Calculations on a neutral vacancy on the selenium sublattice (site 5 of 6) in ordered GaTe<sub>0.125</sub>Se<sub>0.75</sub>S<sub>0.125</sub> [P3m1] (supercell size: 48 atoms, reference: pure elements) with HSE06+D3(BJ) (remark: doubtful: it includes the strain energy of another functional's geometry) yield a formation energy of 3.49 eV. With PBEsol, we obtain for a neutral vacancy on the hydrogen sublattice in carbon nitride imide (HC<sub>2</sub>N<sub>3</sub>) (supercell size: 48 atoms, reference: pure elements) a formation energy of 2.45 eV. Calculations on a neutral Cl vacancy in a sheet of Ag2HfCl6 (36-atom cell, from the pure elements) with HSE06 (remark: doubtful: it includes the strain energy of another functional's geometry) yield a formation energy of 3.50 eV. With MACE-MPA-0 (machine-learned potential), we obtain for a neutral Ta vacancy (site 2 of 3) in Ta3NbC [P-1] (30-atom cell, from the pure elements) a formation energy of 4.08 eV. With HSE06, we obtain for a neutral Os vacancy in OsGa2 [Fddd] (36-atom cell, Ga-rich) (remark: doubtful: it includes the strain energy of another functional's geometry) a formation energy of 1.50 eV. Calculations on a neutral vacancy on the iron sublattice (next to 6 Co and 6 Ni) in Fe<sub>2</sub>Co<sub>2</sub>PtNi<sub>3</sub> [Pmm2] (supercell size: 32 atoms, reference: pure elements) with r2SCAN yield a formation energy of 2.31 eV. Calculations on a neutral Ge interstitial in SnGe13 [P1] (28-atom cell, Sn-rich) with PET-OMat-S (machine-learned potential) yield a formation energy of 2.64 eV. With LDA, we obtain for a neutral selenium interstitial in NaCr<sub>5</sub>Se<sub>8</sub> [C2/m] (supercell size: 28 atoms, reference: pure elements) (remark: doubtful: it includes the strain energy of another functional's geometry) a formation energy of 0.60 eV.